Computed values

zinc-blende GaP [F-43m], Pt on Ga's site, net spin 1 μB at charge 0 and 0 μB at charge -1 by hybrid DFT (HSE06) (remark: the spin is unsure) → generalised configuration coordinate offset ΔQ between the 0 and -1 charge states 3.28 amu^½ Å, largest atomic displacement between the 0 and -1 charge states 0.17 Å
rhombohedral LaAlO3 [R-3c], Sr on La's site, in its lowest form at each charge by DFT (r2SCAN) (remark: rough, as the host's stress is far from linear; not checked against measurements) → lowest diagonal component of the elastic dipole tensor in its principal axes, for charge state -1 and a Fermi level at the valence band edge (positive if it swells the crystal) -0.4 eV, middle eigenvalue of the elastic dipole tensor, charge state -1, EF at the valence band maximum (positive for lattice expansion) -0.4 eV, P_max(q = -1, EF = E_VBM), largest eigenvalue of the elastic dipole tensor (positive = expansion) 1.1 eV
Si–Ge oxidation by HO2⁻(aq) in SiGe modeled as the Si(GeH3)(OH)2-GeH3 cluster, reactants plus 2 explicit H2O, etchant conc. 1 M, multistep oxidative route by PBE0-D3(BJ)/SMD//B3LYP-D4 (remark: this method missed its lab check) → G_rel of the reactant complex (RC) at 25 °C, with the infinitely separated reactants set to zero -10.0 kJ mol⁻¹, free energy of the adduct intermediate relative to the isolated reactants at 25 °C -2.1 kJ mol⁻¹, ΔG(TS2) vs. separated reactants (Ge–O forming, Si–Ge and O–O breaking, H transfer, 25 °C) 7.0 kJ mol⁻¹, relative Gibbs energy of the post-reaction complex (25 °C, separated reactants as zero) -455.7 kJ mol⁻¹
bare α-Al2O3(1-102), surface Al atom (bonded to 5 O, and to O of the adsorbate; 0.2 Å below the adsorbate-free surface's top heavy atom; one of 2 alike) beside reacted acetic acid (split into C2H3O2 (on Al) and H (on O)), coverage 0.82 per nm² by r²SCAN+rVV10 (remark: other products may be lower) → length of the shortest aluminum–oxygen bond 1.79 Å, longest Al-O bond distance 2.09 Å, substrate–adsorbate bond distance d(Al–O) 1.89 Å
orthorhombic titanium disilicide [Cmcm], Os diffusion by exchange with a vacancy, on the Ti site, paired with a V_Ti, axes a < c < b by DFT (r2SCAN) → QTAIM charge of Os in the ground-state configuration -1.30 e, μ(Os) in the lowest-energy state 0 μ_B, defect-induced volume change upon relaxation, lowest-energy state -4.9 Å³, shortest Os–Si interatomic distance in the most stable configuration 2.44 Å
zinc-blende cadmium telluride, F substitutional on Te, charge +1, C2v symmetry, local vibrational mode: the 2nd highest of 2 by PBEsol at r²SCAN's lattice → harmonic frequency calculated in the 64-atom host supercell with one k-point 194 1/cm
cubic tungsten [Im-3m], randomly distributed Ir_W substitutional defects, c = 12.0/100 per lattice site by DFT-PBEsol → electronic density of states at the Fermi energy, N(EF) 0.66 states/(eV atom)
cyclo[CCHCHCHCHCH]* → cyclo[CCCHCHCHCH]* + H* on the Si-terminated (110) surface of Mo5Si3 by harmonic transition-state theory on RPBE//rev-vdW-DF2 → log10(kf/s⁻¹) at 200 °C 2.6, log10(kf/s⁻¹) at 300 °C 4.3, log10(kf/s⁻¹) at 400 °C 5.5, log10 of the reverse rate constant in s⁻¹ at 300 °C, per site at unit coverages -0.1
amorphous mixed oxide of indium, gallium and zinc in the atomic proportions 1:1:2, O atom (bonded to 2 In and 2 Zn at 1.90 to 2.20 Å), defect-free quenched configuration #7 by r²SCAN with semicore states (remark: such values missed their lab check; a learned potential made the glass) → electric quadrupole coupling constant C_Q of the O-17 nucleus -1.81 MHz
monoclinic-phase HfO2(010) between two Mo(110) electrodes, Hf atom (bonded to 6 O at 1.99 to 2.63 Å; bonded to the added O; 2.5 Å into the monoclinic HfO2(010) from the electrode's outer plane) at interstitial O (1.5 Å outside the electrode's outer plane) in a stack by r²SCAN ΔSCF (remark: atoms' shifts narrowly missed their lab check; one small model of the interface; without the defect, a final state screened by an electron from the metal, up to 1 eV under the poorly screened one; a final state screened by an electron from the metal, up to 1 eV under the poorly screened one; the frozen core made Hf's shifts 21% too large in test molecules) → Hf 4f core-level shift (CLS) referenced to the same atom in the defect-free cell 0.23 eV
interstitial H near the interface of monoclinic ZrO2(001) on amorphous SiO2, 0.4 Å into the amorphous SiO2 from interface 1, bonded to 1 O at charge +1, bonded to 2 Zr at charge -1 by DFT (r2SCAN) (remark: one site in one model; the H stays a proton, with its electrons on the stack's own atoms; its depth differs with its charge; the same calculation in HSE06 missed its lab check) → effective correlation energy U_eff at charge state 0 -1.48 eV
reaction Ru(chd)(CO)3* → Ru(CO)3* + chd* on Al/Ru-terminated RuAl(110), chd: 1,3-cyclohexadiene by optB88-vdW//rev-vdW-DF2 (remark: the same calculation in rev-vdW-DF2 missed its lab check; a lower path, on which other bonds change too, may exist; the barrier may be far too high, as the path may not begin at the reactant's lowest pose; DFT didn't follow the whole path) → activation energy (Ea) relative to the adsorbed reactant state 1.78 eV, apparent activation energy relative to the gas-phase reactant -1.76 eV
wurtzite AlN [P63mc], Ta on Al's site, charge +1, 1 unpaired electron, no free-carrier scattering, averaged over directions by r²SCAN + T-matrix and Boltzmann transport (remark: this method missed its lab check on dopants that give free carriers; the defect's scattering is probably a little low; leaves out scattering by the defect's spin or reorientation; the force constants are rough) → number density of defects degrading the 300 K lattice thermal conductivity by 10% 1.3e+18 per cm³, number density of defects degrading the 300 K lattice thermal conductivity by 50% 3e+19 per cm³
H at an interstitial site in amorphous In-Ga oxide (In:Ga = 3:1 at. ratio), 180-atom model no. 7, EF = E_CBM, chemical potential from ½H2 by HSE06 (relaxed in HSE06) (remark: a learned potential made the glass; the activation energy is too high, to judge by measurements) → combined formation (lowest) and long-range migration energy, E_f + Eb, in the +1 charge state 0.00 eV
bare hexagonal La2O3(0001), etch step CH3F(g) → CH3 (on 1 O) + F (on 3 La), with the surface's La-O formed (CH3F breaking its C-F bond), 1.20 nm² cell by r²SCAN+rVV10 (remark: charges from the smooth valence density) → atoms-in-molecules charge on the reacting lanthanum atom in the transition structure 2.10 e, atoms-in-molecules charge on the reacting oxygen atom in the transition structure -1.36 e, atoms-in-molecules charge on the reacting carbon atom in the transition structure 0.11 e, atoms-in-molecules charge on the reacting fluorine atom in the transition structure -0.70 e
the gas-phase dissociative ionization e⁻ + GeMe3(SMe) → GeMe3 + SMe⁺ (rearranged) + 2 e⁻ by r²SCAN-D4//ωB97X-D3(BJ) (remark: not checked against measurements) → 0 K thermochemical threshold energy 11.22 eV
glassy TiO2, one H2O molecule, at one cell's bottleneck, in a ring of 7 Ti and 7 O atoms, centred 1.6 Å from the nearest atom of the undisturbed glass, closest contact H to O 1.48 Å by r²SCAN on r²SCAN+rVV10 geometries (remark: not checked against measurements; a learned potential made the glass; bonds of the glass change; for the intact gas, which may also react with the glass; a lower path may be missing) → permeation energy barrier ΔE_perm (top of the easiest pathway through the glass, with the free gas as zero) 1.81 eV, activation energy for diffusion, from the most stable site to the top of the easiest path through the glass 2.24 eV
shorted capacitor of polar (Pca21) Hf0.5Zr0.5O2 (001) on Ti-ended TiN(111) and under Mo(110), 8 cation planes thick, ordered alloy, rock-salt TiN and bcc Mo strained to fit the film, abrupt single-domain model, polarization counted from cubic fluorite by r²SCAN+rVV10 (remark: not checked against measurements) → lower principal strain of the bottom electrode to fit the film (positive if tensile) 1.2 %, higher principal strain of the bottom electrode to fit the film (positive if tensile) 1.4 %, lower principal strain of the top electrode to fit the film (positive if tensile) 0.7 %, higher principal strain of the top electrode to fit the film (positive if tensile) 2.6 %
GaN(0001), with three F for every four top Ga atoms, after replacing 1.0 N per nm² by 3 F each, 1.05 nm² slab cell by r²SCAN+rVV10 (remark: a rebuilt layer, which a real surface needn't reach; the polar slab has an unscreened field) → valence band maximum of the slab's upper half relative to vacuum -7.92 eV, conduction band edge of the slab's upper half on the absolute (vacuum) scale -5.38 eV
gaseous RuI2(CO)2, name: dicarbonyldiiodoruthenium by G0W0@ωB97X-D3(BJ)//ωB97X-D3(BJ) (remark: not checked against measurements) → binding energy of occupied level 1, counted from the highest, with levels of like energy grouped 8.8 eV, binding energy of occupied level 2, counted from the highest, with levels of like energy grouped 10.0 eV, binding energy of occupied level 3, counted from the highest, with levels of like energy grouped 10.1 eV, binding energy of occupied level 4, counted from the highest, with levels of like energy grouped 11.7 eV, binding energy of occupied level 5, counted from the highest, with levels of like energy grouped 11.8 eV, binding energy of occupied level 6, counted from the highest, with levels of like energy grouped 12.1 eV
reconstructed NH2-bearing α-cristobalite SiO2(101) with F in place of 0.6 NH2 per nm², reaction NH2(surface) + HF(g) → F(surface) + NH3(g), 1.63 nm² slab cell by r²SCAN+rVV10 (remark: not checked against measurements; the surface is metastable, as it has a lower form) → mean reaction energy between zero coverage and this coverage -0.82 eV
diamond cubic silicon, substitutional S adjacent to substitutional Zn, total magnetic moment 1 μB for q = +1 and 0 μB for q = 0 by DD-r²SCAN (remark: from an extrapolated curve; such values missed their lab check) → relaxation energy in charge state +1, from the equilibrium geometry of charge state 0 0.09 eV, HR factor, q = +1, starting at the q = 0 geometry 4.1
O vacancy with added H and OH near the interface of SiO2 on Si(001) (model 2), in the silicon, 0.8 Å away from interface 1 by DFT (r2SCAN) (remark: one site in one model; shallow levels aren't counted; a lower structure may be missing) → Fermi-level-independent charge state within the band gap of Si 0.00 e
unsupported w-GaN(0001) film (P6_3mc, 7 cation layers), 2×2 cell, 3 OH⁻ on the positive face and 3 H⁺ on the negative face, 1 Sc substituting Ga per 35 Å² cell, dopants in the outermost cation layer of the positive face by PBEsol on r²SCAN+rVV10 geometries (remark: the same calculation in r2SCAN+rVV10 missed its lab check) → ΔE_seg from the slab center, negative if favorable -1.859 eV per Sc
gallium zinc oxide (amorphous, 5 Ga per 1 Zn), O atom (bonded to 2 Ga and 1 Zn; 3.60 Å from the defect) at an O vacancy holding two H (charge +2; as one H on metal and a hydroxyl; the missing O was bonded to 3 Ga; nearest metals Ga at 1.6 Å, Ga at 2.6 Å, Ga at 3.0 Å, Ga at 3.3 Å and Ga at 3.3 Å) by DFT (r2SCAN) (remark: not checked against measurements; a learned potential made the glass; without the cell's charged background, about 0.2 eV higher per unit of positive charge; with the core hole its sign may differ) → O 1s BE shift (initial state only) vs. mean O BE of the defect-free film 0.17 eV, initial-state ΔBE(O 1s) vs. the same atom without the defect 0.13 eV
indium gallium oxide (amorphous, 1 In per 5 Ga), O atom (bonded to 3 In and 1 Ga; 2.83 Å from the defect) at an O vacancy holding one H (charge +1; as H on metal; the missing O was bonded to 1 In and 2 Ga; nearest metals Ga at 2.0 Å, In at 2.1 Å, Ga at 3.0 Å, Ga at 3.1 Å and Ga at 3.6 Å) by HSE06 on r²SCAN geometries (remark: such values missed their lab check; a learned potential made the glass) → electric quadrupole coupling constant C_Q of the O-17 nucleus -2.77 MHz
cubic cobalt aluminide [Pm-3m], sheared along [001] on (110) with all other stress components relaxed to a constant 2 GPa hydrostatic tension, stress and strain in excess of their hydrostatic values by DFT (r2SCAN) (remark: run without spin, though a magnetic state lies lower at the highest stress) → strain enthalpy ΔH at shear strain γ = 1.4% 1.1 meV atom⁻¹, strain enthalpy ΔH at shear strain γ = 3.5% 6.9 meV atom⁻¹, strain enthalpy ΔH at shear strain γ = 7% 27.2 meV atom⁻¹, strain enthalpy ΔH at shear strain γ = 10.5% 59.5 meV atom⁻¹, strain enthalpy ΔH at shear strain γ = 14% 102.2 meV atom⁻¹, strain enthalpy ΔH at shear strain γ = 17.5% 153.0 meV atom⁻¹
clean Ru(0001) surface, band of the symmetric Ti-Cl stretch of Cl bonded to Ru and Ti (mixed with the Ru-Cl stretch of Cl bonded to Ru and Ti; one mode per cell) at the reacting site before the step TiCl3* → TiCl2* + Cl* (earlier: TiCl4 dissociates at its bond to Cl), 1.0 nm² per periodic cell by rev-vdW-DF2 (remark: such values missed their lab check in r2SCAN+rVV10) → harmonic vibrational wavenumber ν̃ 303 1/cm
reaction Al(N(CH3)2)2(dmap)* → Al(N(CH3)2)(dmap)* + N(CH3)2* on Al-terminated Ni2Al3(10-11), dmap: 1-dimethylamino-2-propoxide by optB88-vdW//rev-vdW-DF2 (remark: this method puts whole depositions too far uphill) → ΔE of reaction with adsorbates at infinite separation -0.42 eV
transition state in the aqueous oxidation of the Ge-Ge bond of GeH3-GeH3 (a cluster model of germanium) by ClO⁻, 3 further explicit waters, etchant at 1 mol/L, one-step oxidation; at this point: 2 Ge-O bonds form, Ge-Ge breaks and O-Cl breaks by ωB97M-V/SMD//B3LYP-D4 → bond order (Wiberg) of the Ge–Ge linkage to the departing fragment 0.71, IAO net charge q(Ge) of the central atom 0.23 e, charge of the departing Ge atom in the intrinsic atomic orbital basis 0.47 e, bond order (Wiberg) of the nascent Ge–O bond 0.19
cubic ScAl [Pm-3m], copper impurity atoms dissolved, chemical potentials bounded by the elemental phases or spontaneous vacancy formation, competing compounds not considered by RPBE on r²SCAN geometries (remark: the same calculation in r2SCAN missed its lab check; this route is in doubt) → equilibrium activation energy Q for diffusion via Al vacancies in the Sc-rich limit, measured from its lowest-energy site 2.81 eV, Q (V_Al mechanism, equilibrium, Al-rich, from the most stable site) 4.12 eV
orthorhombic (Pca2_1) ZrO2(001) ferroelectric capacitor with N-terminated ZrN(111) electrodes at zero bias, 8 cation planes thick, rock-salt ZrN strained to fit the film, single domain, polarization counted from cubic fluorite by PBEsol on r²SCAN+rVV10 geometries (remark: the same calculation in HSE06 missed its lab check; the electrode is strained by up to 6.2%; an electrode reconstructed; an interface reacted) → electron barrier height for polarization directed away from the interface 1.86 eV, electron Schottky barrier height with polarization pointing toward the interface 1.28 eV, hole barrier Φh at the interface with negative bound polarization charge 2.04 eV, depth of the valence-band maximum below the electrode Fermi level (P toward the interface) 2.62 eV